Simulation summary

We ran PBEsol on rescaled r2SCAN geometries (VASP) on substitutional Ge on the C site at the (4,4) quadruple Shockley stacking fault on the (0001) plane in CSi (#186) (polytype 4H, Zhdanov sequence running towards the Si face, q = 0, referenced to its cubic (k) site in the bulk) (remark: not checked against measurements) and found that its site energy ΔE in a hexagonal (h) stacking environment, 0.9 Å from the centre of the planar defect towards the cation-terminated face is -0.003 eV and its site energy at 1.6 Å from the fault center toward the anion face (cubic stacking) is 0.009 eV.